We ran PBEsol on Fe3NiSi4 in R3 and found that its shear modulus μ is 130 GPa and its Young modulus is 329 GPa.
We ran r²SCAN on tetragonal BaW24Al4B24As2 in P-42m, no. 111 and found that its bulk modulus B is 198 GPa.
We ran r²SCAN on tetragonal Ni5PtZn2 in I4/mmm, no. 139 and found that its computed E_g is 0.00 eV.
We ran HSE06 on rhombohedral Rb2SrO2 in R-3m, no. 166 and found that its average volume per atom is 26.7 Å^3/atom.
When Laves phase Ti2Ni3Si is calculated with r²SCAN, the site magnetic moment (max.) is 0.57 μB, the saturation magnetization is 0.26 T, the magnitude of the spin polarization at the Fermi level is 42 % and the energy gain of the FM state over the most stable alternative spin configuration is 5 meV per magnetic atom.
When hexagonal ZrTc2 in P6_3/mmc, no. 194 is calculated with r²SCAN, the shear modulus μ is 34 GPa and the Young modulus is 98 GPa.
When Li2Mg3Al2Te2Se5 in P-3m1 is calculated with HSE06, the computed E_g is 1.72 eV.
When the (041) surface of K2PdAu2 in Cmce is calculated with r2SCAN+rVV10, the surface energy σ is 0.53 J/m².
We ran rev-vdW-DF2 on monoclinic BiSn5Se6 in P2_1/m, no. 11 and found that its density is 6.50 g/cc, its decomposition energy (negative if stable) is 39 meV/atom and its total density of states (TDOS) at E_F is 0.25 per eV per atom.
When a trigonal Pd3Au8In(10-11) slab in P3m1, no. 156 is calculated with r²SCAN, the surface energy σ is 1.06 J/m².
When Sr3BeO4 in Pnma is calculated with r2SCAN+rVV10, the net spin moment is 0.00 Bohr magnetons per atom.
We ran r²SCAN on a monoclinic W3TeS5(001) slab in C2/m, no. 12 and found that its surface energy σ is 0.03 J/m².
We ran PBEsol on tetragonal CsSr5N10 in P4/mmm, no. 123 and found that its formation energy from the elements is -0.55 eV per atom.
We ran r2SCAN+U on tetragonal Ti5IrO12 in I4_1md, no. 109 and found that its density is 5.46 g/cc and its decomposition energy (negative if stable) is 45 meV/atom.
We ran r²SCAN on Tl2GeO3 in P63/m and found that its net spin moment is 0.00 Bohr magnetons per atom.
We ran r²SCAN on Sc2TeS2 in Immm and found that its formation energy from the elements is -1.93 eV per atom.